Simulation summary

With r2SCAN+rVV10, we obtain for a free-standing (101) film of 8 cation layers cut from polar orthorhombic (Pca21) HfO2 (polar axis c, with 5 H2O taken up on each face per 36 Å² cell) (remark: not checked against measurements; includes the effect of the field from its faces' net charge) an excess stress per surface transverse to the 5.01 Å cell edge (positive values tensile) of -1.33 N/m and an absolute off-diagonal in-plane component of the excess stress tensor per face, with one axis along the 5.01 Å cell edge of 0.43 N/m.